Formula	System	Theory	Remark	Bond length O-Si (to the surface) [Å]	Height above the adsorbate-free surface's top heavy atom [Å]
Cl–Si(100)(2×1) with one Si–Cl bond per dimer atom	O atom (bonded to 2 Si of the surface) of reacted SOCl2 (split into Cl2S (with no bond to the surface) and O (on Si)), coverage 0.85 per nm²	r2SCAN+rVV10	other products may be lower	1.64	-1.4